Calculated properties

compound; space group; case; theory; remark; result
GeSe2 with an amorphous structure; -; one Xe atom, lowest-energy site in one cell, centered 3.58 Å from the nearest atom of the pristine glass, shortest contact Xe–Se 3.75 Å; rev-vdW-DF2 on r2SCAN+rVV10 geometries; "not checked against measurements; a learned potential made the glass"; incorporation energy E_inc (free-gas reference, negative means bound) -0.31 eV
amorphous InGaO_x (In/Ga = 1/5); -; "O atom (bonded to 1 In and 2 Ga; 3.97 Å from the defect) at an O vacancy holding one H (charge -1; as H on metal; the missing O was bonded to 3 Ga; nearest metals Ga at 1.6 Å, Ga at 1.8 Å, Ga at 2.5 Å, Ga at 3.4 Å and Ga at 3.6 Å)"; r2SCAN meta-GGA; "not checked against measurements; a learned potential made the glass; metals trap two of the electrons, and in HSE06 such forms are almost never as stable as charge +1; without the cell's charged background, about 0.2 eV higher per unit of positive charge; with the core hole its sign may differ"; "initial-state chemical shift of the O 1s binding energy from its mean in the defect-free film 0.16 eV; initial-state oxygen 1s core-electron binding energy minus that of the same atom without the defect -0.05 eV"
pristine aluminum (111) substrate; -; C atom (bonded to 2 C and O, and to Al of the surface) of intact adsorbed hexafluoroacetylacetone (enol), surface coverage 0.91 nm⁻²; r2SCAN ΔSCF on r2SCAN+rVV10 geometries; its lab check passed, but had no case like this; E_B(C 1s) (E_F = 0, calibrated to one experimental line) 286.18 eV
aqueous-phase Si–H scission of SiH(OH)2-H by the HF2⁻ ion; -; with 3 extra explicit water molecules and 1 M etchant, via an associative route; PBE0-D3(BJ)/SMD//B3LYP-D4; "this method missed its lab check; the change with temperature is unreliable"; log10 k (Eyring, per bond, k in s⁻¹, 80 °C, 1 M etchant) 4.1
amorphous mixed oxide of indium, gallium and zinc in the atomic proportions 3:1:2; -; "O atom (bonded to 1 In and 3 Zn; 3.91 Å from the defect) at an O vacancy (charge +2; the missing O was bonded to 2 In and 1 Zn; nearest metals Zn at 2.2 Å, In at 2.6 Å, In at 2.6 Å, Zn at 2.9 Å and In at 3.1 Å)"; r2SCAN meta-GGA; "such values missed their lab check; a learned potential made the glass"; "oxygen-17 quadrupolar coupling C_Q 3.50 MHz; asymmetry parameter of the nuclear quadrupole interaction 0.83"
wurtzite GaN; P63mc; As on N's site next to Ca on Ga's site, charge +2, spin 1/2, about C1 symmetry, nucleus: Ga with 3 N at 1.90 to 1.94 Å and 1 As at 2.38 Å, 2.38 Å from the atom with the most spin; r2SCAN on HSE06 geometries; -; "nuclear quadrupole coupling constant (NQCC) of gallium-69 31.1 MHz; Voronoi spin population of the atom 0.039 electrons"
monoclinic HfO2; P21/c; F on O's site next to Sc on Hf's site, charge +1, spin 1/2, on the O site with 3 Hf at a mean 2.08 Å, about C1 symmetry, nucleus: O with 1 Sc at 2.16 Å and 2 Hf at 2.17 to 2.23 Å, with the most spin; DD-PBE0 on HSE06 geometries; -; "isotropic hyperfine parameter a for ¹⁷O -41.1 MHz; ¹⁷O dipolar hyperfine coupling T (A∥ = a_iso + 2T) -119 MHz; ¹⁷O quadrupolar coupling constant C_Q -14.3 MHz; Voronoi spin population of the atom 0.805 electrons"
NH2O⁻-induced Si–Si cleavage of SiH(SiH3)(OH)-SiH3 in water (cluster model for Si); -; with 3 extra explicit water molecules and 1 M etchant, via an associative route; ωB97M-V/SMD//B3LYP-D4; this method missed its lab check; ΔE_elec of the product complex vs. separated reactants -163.8 kJ/mol
zinc-blende ZnS (110) carrying a H2S per top Zn, a third of them as dissociated SH and H; -; etch step *Zn + *SH + HF(g) + NH3(g) → *Zn-F + H2S(g) + NH3(g) (HF turning SH into H2S, with NH3 as the proton's relay), cell area 1.22 nm²; r2SCAN+rVV10; -; "zero-point correction to the co-adsorption energy of both molecules before reaction 0.15 eV; difference in zero-point vibrational energy between the separated products and the separated reactants -0.05 eV"
rutile (TiO2); -; vanadium substituting for titanium, net magnetization 1 μB (q = 0), 2 μB (q = -1); HSE06 hybrid DFT; "depends on the cell's size; such energies were too low in their lab check"; optical ionization energy (vertical) for electron detrapping from charge -1 2.27 eV
w-AlN; -; Ag_Al, net magnetization 3 μB (q = +1), 2 μB (q = 0); HISS; -; "generalised configuration coordinate offset ΔQ between the +1 and 0 charge states 1.09 amu^½ Å; largest atom displacement on changing charge state, +1/0 0.07 angstrom"
α-cristobalite SiO2(101) surface with a single-silanol density of 4.9 nm⁻²; -; "reaction O-Cu(hfac)* + H2 → O-CuH* + Hhfac (co-reactant's ligand exchange; following O-H* + Cu(hfac)2 → O-Cu(hfac)* + Hhfac; the grafted Cu is bonded to one O of the surface), surface supercell of 1.63 nm²"; rev-vdW-DF2//r2SCAN+rVV10; not checked against measurements; "reactant adsorption energy (negative if bound) -0.09 eV; net reaction energy including product desorption, from separated reactants to separated products 1.32 eV; energy of reaction from isolated reactants to adsorbed products, before any product desorbs 0.83 eV; E_des (product) 0.49 eV"
tetragonal GaAlSb2; P-4m2; W_i, ordered alloy, chemical potentials referenced to the elemental phases; r2SCAN+rVV10 with HSE06 band edges; "a lower state may be missing; not checked against measurements"; "formation energy (E_F = E_g/2) 4.30 eV; preferred defect charge q with the electron chemical potential at mid-gap 0.00 e"
amorphous InGaZnO4 slab bearing 6.9 OH per square nanometer of surface; -; "band of the skeletal bend at C bonded to three C and N (mixed with the rock of CH3 bonded to C; the 2nd highest in wavenumber of 3 such; one mode per cell) at the reacting site before the step O-SiH2(NHtBu)* + H2O → O-SiH2(OH)* + tBuNH2 (earlier: SiH2(NHtBu)2 binds at O-H and loses NHtBu as tBuNH2), simulation cell of 1.2 nm²"; r2SCAN+rVV10; "such values missed their lab check in r2SCAN+rVV10; one small patch, and a learned potential made the glass"; "harmonic frequency 402 cm⁻¹; harmonic frequency with H replaced by D 341 cm⁻¹"
the reaction Ru(CH2CHCH2)2(cod)* → Ru(CH2CHCH2)2* + cod* on Ru(0001) precovered with 1.9 CH2CHCH2 per nm²; -; 1.59 nm² cell, cod: 1,5-cyclooctadiene; harmonic transition-state theory on r2SCAN+rVV10//rev-vdW-DF2; "the same calculation in rev-vdW-DF2 missed its lab check on clean surfaces' barriers; DFT didn't follow the whole path; the saddle is mainly another motion than the bond's breaking; may be too fast, as any rise to the separated fragments isn't counted"; "log10(k_f/s⁻¹) at 200 °C -3.2; log10(k_f/s⁻¹) at 300 °C 0.0; log10(k_f/s⁻¹) at 400 °C 2.2; log10 of the reactive uptake coefficient at 300 °C, excluding site blocking by the layer -3.2"
hexagonal ZnO; P63mc; O vacancy at the threading edge (a-type) dislocation, Burgers vector 1/3⟨11-20⟩, line along [0001], glide plane (1-100), core structure: 8 ring, one defect per 10.4 Å of line; r2SCAN meta-GGA; not checked against measurements; "+2/0 charge-state transition energy at the dislocation core, referenced to the bulk valence band edge 0.98 eV; +2/0 charge-state transition energy in the bulk crystal, away from the dislocation, referenced to the bulk valence band edge 0.70 eV"
free-standing HfO2 slab (parent phase: monoclinic P21/c, orientation: (001), cation layers: 6); -; 2×1 cell, bare, 2 Dy on Hf sites and 1 O vacancy per 53 Å² cell, dopants in the outermost cation layer; r2SCAN+rVV10; not checked against measurements; "solution energy per Dy, taking up bixbyite Dy2O3 and giving off monoclinic HfO2 -0.295 eV per Dy; dopant-induced shift in the vacuum-level step ΔE_vac (dopant side minus far side) -0.65 eV"
gaseous Cr(CO)5(SMe2); -; name: pentacarbonyl(dimethyl sulfide)chromium; binary-encounter-Bethe (BEB) theory on G0W0 levels//ωB97X-D3(BJ); not checked against measurements; "total ionisation cross section σ_ion for 50 eV electrons 26.7 Å²; total ionisation cross section σ_ion for 70 eV electrons 29.2 Å²; total ionisation cross section σ_ion for 100 eV electrons 29.3 Å²; total ionisation cross section σ_ion for 200 eV electrons 24.5 Å²; total ionisation cross section σ_ion for 500 eV electrons 15.0 Å²; total ionisation cross section σ_ion for 1000 eV electrons 9.27 Å²"
TiF4 adsorbed on Al-terminated γ-TiAl(110) precovered with 8.8 CH3 per nm²; -; A = 1.37 nm²; optB88-vdW//rev-vdW-DF2; "the same calculation in rev-vdW-DF2 missed its lab check on clean surfaces; the surface itself rearranges; the layer rearranges into a higher form than its reference, and a lower one may exist; the layer has a lower arrangement that the search missed; the search may have missed a lower arrangement of the layer; may include a further rebuilding of the surface; the layer is metastable"; "adsorption energy ΔE_ads (exothermic negative) -1.84 eV; adsorption energy penalty vs. the clean surface (positive = weaker binding) 0.81 eV"
(111) face of TiN with NH filling all positions of the missing next nitrogen layer; -; "C atom (bonded to 3 H and C; one of 2 alike) of intact adsorbed AlMe2(OiPr), surface coverage 1.08 nm⁻²"; r2SCAN ΔSCF on r2SCAN+rVV10 geometries; "not checked against measurements; an idealized termination; the hole is probably overscreened in this small cell"; "core-level C 1s binding-energy shift (relative to C bonded to 3 H and C in gaseous AlMe2(OiPr), after adding the adsorbate-free surface's work function) -2.23 eV; final-state (screening) part of the C 1s shift (relative to C bonded to 3 H and C in gaseous AlMe2(OiPr), after adding the adsorbate-free surface's work function) -1.17 eV"
Al(CH3CH(CH2)CH3)3 adsorbed on Al/Sc-terminated Al3Sc(111) precovered with 6.9 Br per nm²; -; A = 2.03 nm²; RPBE//rev-vdW-DF2; the same calculation in rev-vdW-DF2 missed its lab check on clean surfaces; adsorption energy ΔE_ads (exothermic negative) 0.62 eV
WS2; -; S primary knock-on atom (PKA), 2H phase, one run with a 24.8 eV PKA bonded to 3 W atoms, 150-atom cell at 0 K, r2SCAN+rVV10 lattice constants, PKA launched ~3° off [10-10] and 65° from the vector to a bonded neighbour, aimed 1.4 Å wide of the W atom 3.7 Å in front; r2SCAN molecular dynamics; may be off, as a trajectory didn't conserve energy well; "potential energy relative to the perfect crystal at 442.53 fs 17.11 eV; potential energy relative to the perfect crystal at 664.55 fs 13.79 eV; potential energy relative to the perfect crystal at 994.27 fs 12.47 eV"
gas-phase ligand exchange Sc(Me-amd)3 + BH3 → ScH(Me-amd)2 + BH2N(C(CH3)(NCH3))(CH3); -; Me-amd: N,N'-dimethylacetamidinate; ωB97X-D3(BJ); -; "Sc–N bond distance (reacting bond, first reactant) 2.18 angstrom; Sc–N Mayer bond order in the first reactant (reacting bond) 0.99; Sc partial charge in the first reactant (Hirshfeld scheme) 0.50 e; reacting B-H bond distance in reactant 2 1.20 angstrom; Mayer bond index for the B-H bond that reacts in the second reactant 0.98; Hirshfeld (stockholder) charge of boron in the second reactant 0.18 e"
CaMgSi2O6 with an amorphous structure; -; one triplet O2 molecule, site of lowest insertion energy in one supercell, nearest atom of the unperturbed glass 2.24 Å from its center, tightest contact O–O 2.48 Å, thermal motion neglected; r2SCAN+rVV10; "a learned potential made the glass; the search can miss sites where the gas takes an electron or reacts"; "atoms-in-molecules (AIM) net molecular charge -0.08 e; integrated spin density on the molecule divided by the free-molecule value 0.96; molecular bond length 1.224 angstrom; greatest distance moved by any atom of the glass 0.29 angstrom; E_strain (glass) 0.20 eV"
TiSi2O6 with an amorphous structure; -; reaction Ti-O + NH3 → Ti-NH2 + H-O of one molecule with one Ti-O bond, one bond chosen as representative, 1.79 Å long, coordination 5 O at the attacked Ti and 2 Ti at the leaving O, angle at that O 120°; r2SCAN+rVV10; "a learned potential made the glass; other bonds change too"; ΔZPE of the pre-reaction complex (vs. free molecule + bare glass) 0.15 eV
amorphous In-Ga-Zn oxide (In:Ga:Zn = 4:1:1); -; "O atom (bonded to 3 In; 3.37 Å from the defect) at an O vacancy (charge 0; the missing O was bonded to 4 In; nearest metals In at 1.9 Å, In at 2.2 Å, In at 2.3 Å, In at 2.7 Å and In at 3.9 Å)"; r2SCAN meta-GGA; "such values missed their lab check; a learned potential made the glass"; "oxygen-17 quadrupolar coupling C_Q 4.41 MHz; asymmetry parameter of the nuclear quadrupole interaction 0.83"
single In atom adsorbed at a close-packed step of Nb(110); -; -; transition-state theory on RPBE with PBEsol's prefactor; "the same calculation in r2SCAN+rVV10 missed its lab check on barriers; the slab's magnetism may be an artefact; the prefactor is assumed, and may be tenfold off"; "rate constant k(25 °C) per path for descent of the step by the exchange mechanism 2.4 s⁻¹; rate constant k(100 °C) per path for descent of the step by the exchange mechanism 530 s⁻¹; rate constant k(250 °C) per path for descent of the step by the exchange mechanism 250000 s⁻¹; rate constant k(400 °C) per path for descent of the step by the exchange mechanism 7.7e+06 s⁻¹"
Al3O3N with an amorphous structure; -; one N2 molecule, at one cell's bottleneck, in a ring of 6 Al, 1 N and 5 O atoms, centred 0.91 Å from the nearest atom of the undisturbed glass, closest contact N to Al 2.17 Å; r2SCAN+rVV10; "not checked against measurements; a learned potential made the glass; bonds of the glass change; for the intact gas, which may also react with the glass"; "energy barrier for permeation from the gas phase to the highest saddle point on the most favourable path through the glass 4.91 eV; energy barrier for diffusion along the easiest path through the glass (highest point minus lowest-energy site) 3.15 eV; ΔZPE (permeation barrier) 0.08 eV"
P-4m2 phase of GaAlAs2 in which beryllium substitutes for 12.5% of the gallium atoms (1.4×10²¹ dopants per cm³); -; ordered alloy, neutral dopants in a periodic supercell, undoped r2SCAN lattice parameters, without SOC; TASK on r2SCAN geometries; not checked against measurements; ε_v − ε_F for the undoped host with a jellium background at matched hole concentration 0.294 eV
conversion of HF + Hf(OH)3(OHfF2(OH)) to HfF3(OH) + Hf(OH)4 in water; -; purely implicit solvation in pure water, undissociated molecules at 1 M; r2SCAN-D4/SMD//B3LYP-D4; "checked against only a few measurements; the continuum hydrates HF too weakly"; ΔG of reaction (25 °C) -42.6 kJ/mol
gaseous BBr3(CO); -; name: tribromo(carbonyl)boron; binary-encounter-Bethe (BEB) theory on G0W0 levels//ωB97X-D3(BJ); not checked against measurements; "total ionisation cross section σ_ion for 100 eV electrons 16.4 Å²; total ionisation cross section σ_ion for 200 eV electrons 12.5 Å²; total ionisation cross section σ_ion for 500 eV electrons 7.13 Å²; total ionisation cross section σ_ion for 1000 eV electrons 4.27 Å²"
cubic CoAl; Pm-3m; pulled along [111] under a steady isostatic pressure of 4 GPa, otherwise free to deform, stress and strain zeroed after pressurization; r2SCAN meta-GGA; run without spin, though a magnetic state lies lower at the highest stress; "true stress σ at a tensile strain of 30% 36.0 GPa; true stress σ at a tensile strain of 32.5% 35.4 GPa"